Crystal, Symmetry, Functional, Remark, Energy of mixing from Bi2SbAsSeTe5 and In2SbAsSeTe5 in the Pm structure [meV/atom]
InBiSbAsSeTe5, No. 6, LDA, doubtful: it includes the strain energy of another functional's geometry, 0.186